Computed values

PBEsol run on InAl3As2Sb2 (space group P3m1) finished: bulk modulus B0 = 56 GPa
HSE06 run on Rb2MgFeH6 (space group P-3m1) finished: cell volume per atom = 15.0 Å³/atom